First-principles data

ScTiNi₂ [P4/mmm]; DFT (PBEsol); density of states within about 0.2 eV of the Fermi energy: 1.018 states/eV per atom; Fermi-surface average of vF: 3.209 10⁵ m/s; VRH shear modulus G: 43.77 GPa; Young's modulus (Voigt–Reuss–Hill average): 118.7 GPa; C11: 186.8 GPa; C12: 117.1 GPa
HfNbSn₂S₈ [Pm], nanosheet, N = 2 layers; r²SCAN+D3(BJ); density of states within about 0.2 eV of the Fermi energy: 0.352 states/eV per atom
Mo [Pm-3n], (001) surface, 5.6 Å film; r2SCAN meta-GGA; density of states within about 0.2 eV of the Fermi energy: 1.336 states/eV per atom
Be₄B [P4/nmm], (100) surface, 8.3 Å thick layer; r²SCAN+D3(BJ); density of states within about 0.2 eV of the Fermi energy: 0.167 states/eV per atom
PdZn₃ [I4/mmm], (100) surface, 3.7 Å thick layer; DFT (PBEsol) (remark: doubtful); density of states within about 0.2 eV of the Fermi energy: 0.432 states/eV per atom
Ti2Co [I4/mmm], (100) surface, 11.8 Å film; DFT (PBEsol); density of states within about 0.2 eV of the Fermi energy: 1.162 states/eV per atom; electron spin polarization in an energy window around EF: -1.92 %; largest on-site spin moment: 0.574 Bohr magnetons
HfTa₄C₅ [I4/m], (110) surface, 10.0 Å thick layer; r²SCAN+SOC; density of states within about 0.2 eV of the Fermi energy: 0.340 states/eV per atom
MoCr, (010)-oriented slab, ~11 Å thick ({110} of the parent cubic lattice), outermost Cr replaced by Ti; DFT (PBEsol); density of states within about 0.2 eV of the Fermi energy: 0.859 states/eV per atom
Rh₈Cu [I4/mmm], (110) surface, 16.9 Å thick layer; BEEF-vdW; density of states within about 0.2 eV of the Fermi energy: 1.770 states/eV per atom
CrPd₂Au₆ [C2/m], (010) surface, 4.0 Å thick layer; HSE06 hybrid DFT (remark: not the ground state); density of states within about 0.2 eV of the Fermi energy: 0.295 states/eV per atom; electron spin polarization in an energy window around EF: 6.74 %; largest on-site spin moment: 4.068 Bohr magnetons
Mg3PtPd2 [P4/mmm], (110) surface, 12.7 Å film; HSE06 hybrid DFT; density of states within about 0.2 eV of the Fermi energy: 0.350 states/eV per atom
TaNb₂W₂Mo, (100)-oriented slab, thickness ≈ 10 Å, indices referred to the ordered cell, Ti substituted for the outermost Mo; BLYP; density of states within about 0.2 eV of the Fermi energy: 1.215 states/eV per atom